First-principles data

[r²SCAN] ReZr (space group #166), treated as non-magnetic: calculated bandgap energy = 0.00 eV
[r²SCAN] K2Ni2Se3O9 (space group #160): mass per unit volume = 4.21 g/cm3, decomposition energy (negative if stable) = 8 meV atom⁻¹, atomisation energy per atom = 4.00 eV/atom
[r²SCAN] CdCu4Zr (space group #216): atomic volume = 14.3 Å³ per atom
[r2SCAN+U+rVV10] Mo3Cl7 (space group C2/m): atomic volume = 26.5 Å³ per atom
[r2SCAN+rVV10] Mg4NdTe5 (space group #187): mass per unit volume = 5.36 g/cm3, decomposition energy (negative if stable) = 44 meV atom⁻¹, electronic DOS g(E_F) = 0.02 per eV per atom
[r2SCAN+U] FeCrO2(OH)2 (space group P21): atomic volume = 8.1 Å³ per atom
[r2SCAN+U] Mo2MgO4 (space group #227): net magnetic moment μ = 0.00 μ_B/atom
[r²SCAN] Ni4ScB2 (space group #136): net magnetic moment μ = 0.00 μ_B/atom
[r2SCAN+U] NaMnB2O5 (space group P-1): atomic volume = 11.3 Å³ per atom
[r2SCAN+rVV10] CsFr2Te2 (space group #166): mass per unit volume = 5.34 g/cm3, decomposition energy (negative if stable) = 34 meV atom⁻¹
[r2SCAN+rVV10] PaOF3 (space group #5): net magnetic moment μ = 0.00 μ_B/atom
[PBEsol] full-Heusler SnPd2Gd, compare: structure: GGA-PBEsol atomic volume = 19.05 Å³ per atom, energy of formation ΔE_f (GGA-PBEsol) = -0.851 eV/atom, highest PBEsol on-site magnetic moment = 6.96 μ_B